r²SCAN+rVV10 predicts that a (0001) slab in vacuum with 7 cation layers cleaved from bulk wurtzite ZnO (space group P6_3mc) (2×2 cell of 36 Å², terminated by 2 OH⁻ (positive face) and 2 H⁺ (negative face), with 1 Zn replaced by Be in the surface cation layer at the positive face) (remark: not checked against measurements) has a ⟨ECoN⟩ of Be of 3.0, an average bond length d_avg at the Be site of 1.601 Å, an average atoms-in-molecules (AIM) charge on beryllium of 1.73 e and a mean bond-vector change far from the dopant atoms of 0.01 Å.